First-principles data

When a neutral Ta-on-Hf antisite defect (Ta(Hf)) in a sheet of TaZrHfSe6 (36-atom cell, from the pure elements) is calculated with DFT-LDA, the ΔE_f is 1.7 eV.

We ran MACE-MPA-0 (machine-learned potential) on a neutral vacancy on the Ti sublattice (V(Ti)) (8-fold site) in Rh2MnTi3 [P4/mmm] (24-atom cell, from the pure elements) and found that its ΔE_f is 2.3 eV.

When a neutral Y-on-Ag antisite defect (Y(Ag)) in AgY [Pm-3m] (32-atom cell, Ag-rich) is calculated with PET-MAD-S 1.6 (machine-learned potential), the ΔE_f is 2.6 eV.

We ran DFT (r2SCAN) on a neutral Sb-on-In antisite defect (Sb(In)) (next to 1 As, 2 P and 1 Sb) in In8P6AsSb [Amm2] (32-atom cell, from the pure elements) and found that its ΔE_f is 2.2 eV.

We ran DFT (r2SCAN) on a neutral Te-on-S antisite defect (Te(S)) (site 1 of 2) in a sheet of In4S2Se3Te (20-atom cell, from the pure elements) and found that its ΔE_f is 0.8 eV.

When a neutral vacancy on the Ga sublattice (V(Ga)) (5-fold site) in Ga3AuBa2Ge4 [P-4m2] (30-atom cell, from the pure elements) is calculated with rMS-RPBEl (remark: doubtful: it includes the strain energy of another functional's geometry), the ΔE_f is 1.1 eV.

We ran r2SCAN-L on a neutral vacancy on the Cd sublattice (V(Cd)) (site 3 of 3) in cadmium(II) selenide [R3m] (24-atom cell, Se-rich) (remark: doubtful: it includes the strain energy of another functional's geometry) and found that its ΔE_f is 2.1 eV.

We ran GAM on a neutral vacancy on the In sublattice (V(In)) in In4AuNi [P4/mmm] (24-atom cell, from the pure elements) (remark: doubtful: it includes the strain energy of another functional's geometry) and found that its ΔE_f is 0.5 eV.

When a neutral Mo-on-vanadium antisite defect (Mo(V)) in Mo4VGe3 [C2/c] (32-atom cell, from the pure elements) is calculated with DFT (r2SCAN), the ΔE_f is 0.6 eV.

We ran hybrid DFT (HSE06) on a neutral Fe vacancy (site 3 of 3) in Fe2Ge3 [P-4c2] (40-atom cell, Ge-rich) (remark: doubtful: it includes the strain energy of another functional's geometry) and found that its ΔE_f is 1.7 eV.

When a neutral vacancy on the Sn sublattice (V(Sn)) in SnGe2STe2 [P3m1] (24-atom cell, from the pure elements) is calculated with MACE-MPA-0 (machine-learned potential), the ΔE_f is 0.4 eV.

We ran r2SCAN+SOC on a neutral vacancy on the Y sublattice (V(Y)) (site 1 of 2) in GaY6Te5 [C2/m] (36-atom cell, from the pure elements) (remark: doubtful: it includes the strain energy of another functional's geometry) and found that its ΔE_f is 1.5 eV.

When a neutral Al-on-Cu antisite defect (Al(Cu)) in AlCuTi4 [P4/mmm] (24-atom cell, from the pure elements) is calculated with MACE-MPA-0 (machine-learned potential), the ΔE_f is -0.3 eV.

We ran hybrid DFT (HSE06) on neutral H at an interstitial site (H(i)) in AgRuO3 [Pmmm] (30-atom cell, from the pure elements) (remark: doubtful: it includes the strain energy of another functional's geometry) and found that its ΔE_f is -0.6 eV.

When a neutral V-on-Fe antisite in VFePt2 [P4/mmm] (32-atom cell, from the pure elements) is calculated with SOGGA (remark: doubtful: it includes the strain energy of another functional's geometry), the ΔE_f is -0.4 eV.

We ran hybrid DFT (HSE06) on a neutral Zn-on-Pt antisite in SrMgPt2Zn [I-4m2] (25-atom cell, from the pure elements) (remark: doubtful: it includes the strain energy of another functional's geometry) and found that its ΔE_f is 1.6 eV.

We ran DFT (PBEsol) on a neutral vacancy on the C sublattice (V(C)) in alpha-CTa2 (27-atom cell, Ta-rich) and found that its ΔE_f is 1.2 eV.

When neutral O at an interstitial site (O(i)) in NbZnF6 [P312] (24-atom cell, from the pure elements) is calculated with TM (remark: doubtful: it includes the strain energy of another functional's geometry), the ΔE_f is -4.1 eV.

We ran PET-OMat-S (machine-learned potential) on a neutral W-on-Ge antisite defect (W(Ge)) in RuWGe2 [Fm-3m] (32-atom cell, from the pure elements) and found that its ΔE_f is 0.0 eV.

We ran PET-OMat-S (machine-learned potential) on a neutral vacancy on the Te sublattice (V(Te)) (site 1 of 6) in Mo3WS2Te6 [Cm] (24-atom cell, from the pure elements) (remark: doubtful: it includes the strain energy of another functional's geometry) and found that its ΔE_f is 2.2 eV.

When neutral N at an interstitial site (N(i)) in AgSrSi [I-4m2] (30-atom cell, from the pure elements) is calculated with DFT (r2SCAN), the ΔE_f is -1.1 eV.

When a neutral Se-on-In antisite defect (Se(In)) (site 1 of 3) in a sheet of GaIn7Se8 (32-atom cell, from the pure elements) is calculated with MACE-MPA-0 (machine-learned potential), the ΔE_f is 1.9 eV.

When a neutral Se-on-Te antisite defect (Se(Te)) (site 1 of 2) in MoW2Se2Te4 [P-6m2] (36-atom cell, from the pure elements) is calculated with PET-OMat-S (machine-learned potential) (remark: doubtful: it includes the strain energy of another functional's geometry), the ΔE_f is -0.8 eV.

We ran DFT (r2SCAN) on a neutral Ge-on-Sn antisite defect (Ge(Sn)) in SnGe7 [Imm2] (32-atom cell, Ge-rich) and found that its ΔE_f is 0.2 eV.

When a neutral vacancy on the Pb sublattice (V(Pb)) (site 2 of 3) in Pb3MgSe2Te2 [R3m] (32-atom cell, from the pure elements) is calculated with DFT (PBEsol), the ΔE_f is 1.9 eV.

When a neutral Te-on-Nb antisite defect (Te(Nb)) in NbTe5 [Cmcm] (36-atom cell, Nb-rich) is calculated with rev-vdW-DF2 (remark: doubtful: it includes the strain energy of another functional's geometry), the ΔE_f is 3.1 eV.

When a neutral Ge interstitial in Ca2PdCu4Ge3 [P-4m2] (30-atom cell, from the pure elements) is calculated with hybrid DFT (HSE06) (remark: doubtful: it includes the strain energy of another functional's geometry), the ΔE_f is 1.2 eV.

We ran r2SCAN+rVV10 on a neutral Br vacancy (site 2 of 3) in Li2TlMnBr6 [P-1] (30-atom cell, from the pure elements) and found that its ΔE_f is 1.1 eV.

When a neutral vacancy on the O sublattice (V(O)) (site 1 of 2) in WPO4F [C2/c] (28-atom cell, from the pure elements) is calculated with hybrid DFT (HSE06) (remark: doubtful: it includes the strain energy of another functional's geometry), the ΔE_f is 3.0 eV.

When a neutral H vacancy in Rb2ZnAsH [P21/m] (30-atom cell, from the pure elements) is calculated with DFT (PBEsol), the ΔE_f is 1.0 eV.

When a neutral Cu-on-Mg antisite defect (Cu(Mg)) (13-fold site) in CuIrMg4 [P4/mmm] (24-atom cell, from the pure elements) is calculated with AM05 (remark: doubtful: it includes the strain energy of another functional's geometry), the ΔE_f is 0.8 eV.

We ran MACE-MPA-0 (machine-learned potential) on a neutral H interstitial in Y6As5Bi [C2/m] (36-atom cell, from the pure elements) and found that its ΔE_f is 0.7 eV.